Calculated properties

## MoSi2 (molybdenum disilicide) [I4/mmm], (213) surface plane, axes: 3.2 × 3.2 × 7.9 Å
RPBE//rev-vdW-DF2 results
remark: not checked against measurements
electron work function: 4.07 eV
experiment: MoSi2 (I4/mmm): work function 4.5 eV (approximate mid-value of reported values)

## Cu(111) with one in four surface atoms substituted by Ta
GGA-PBEsol results
remark: the added element's arrangement is assumed
electron work function: 4.49 eV

## Ru (ruthenium) [P6_3/mmc], (0001) cleavage with N occupying interstitial sites on the fracture plane, Γ_N = 3.95 nm⁻² (1 per 4 primitive 2D cells), cell charge q = 0, cut between atomic planes spaced by 2.13 Å, post-cleavage state with N on the geometry-optimized surface
r²SCAN results
electron work function (of the face with N): 5.34 eV

## Rh (rhodium) [Fm-3m], (112) surface plane, unreconstructed (111) vicinal
GGA-PBEsol results
remark: not checked against measurements
electron work function: 4.98 eV
experiment: Rh (fcc, Fm-3m): work function 4.8 eV (photoelectric)

## Ir(111) with one in four surface atoms substituted by In
RPBE results
remark: the added element's arrangement is assumed
electron work function: 4.55 eV

## TiSi (titanium monosilicide) [Pnma], (110) surface plane, outer planes as cut: Ti/Ti/Si/Si at depths of 0.0/0.5/0.9/1.2 Å, axes: 6.5 × 3.6 × 5.0 Å
r2SCAN+rVV10//rev-vdW-DF2 results
remark: not checked against measurements
electron work function: 3.53 eV

## Al3Ti (titanium trialuminide) [I4/mmm], (001) surface plane, outer planes as cut: AlTi/Al2/AlTi/Al2 at depths of 0.0/2.2/4.3/6.5 Å, axes: 3.8 × 3.8 × 8.6 Å
RPBE//rev-vdW-DF2 results
remark: not checked against measurements
electron work function: 4.15 eV

## NiAl (nickel monoaluminide) [Pm-3m], (3 3 -1) facet, vicinal of (110), no reconstruction, 2nd-lowest-energy step termination at mid-range μ in PBEsol, lowest CN = 7 (Ni), Al step excess of −0.5 atoms per period over bulk and terrace contributions
r2SCAN+rVV10 on rescaled PBEsol geometries results
remark: not checked against measurements
electron work function: 4.77 eV

## RuAl (ruthenium aluminide) [Pm-3m], (5 -1 1) facet, unreconstructed, vicinal to Al-ended (100), lowest-energy edge termination in PBEsol at midway chemical potentials, whose least coordinated atom is Al with 6 neighbours, stoichiometric
LDA on rescaled PBEsol geometries results
remark: not checked against measurements
electron work function: 3.92 eV

## WAl5 [P6322], (10-12) surface, outer planes as cut: AlW/Al2/AlW/Al2 at depths of 0.0/0.5/1.0/1.5 Å
rev-vdW-DF2 results
remark: not checked against measurements
electron work function: 4.43 eV

## W [Im-3m], (4 3 -1) surface, unreconstructed, vicinal to (110)
r2SCAN+rVV10 on rescaled PBEsol geometries results
remark: not checked against measurements
electron work function: 4.67 eV

## clean NiSi(010) slab (Miller indices referred to the Pnma cell with b shortest)
RPBE on r2SCAN+rVV10 geometries results
remark: the thin slab distorts; the surface is metastable, as it has a lower form
electron work function: 4.54 eV